NiAg2Cu5 (Pmmm), Zn substituting for Cu (next to 2 Ag and 10 Cu), 1 in 20; hybrid DFT (HSE06); substitution energy: -0.3 eV
2H-YCuO$_2$, hydrogen atom occupying an oxygen lattice site (HO), substituted fraction x = 1/16; DFT (r2SCAN); unit cell dimension a: 3.558 angstrom; c-axis lattice parameter: 11.13 angstrom; average distance from the impurity site to its closest neighbour: 1.519 angstrom; change in average atomic volume: -0.356 %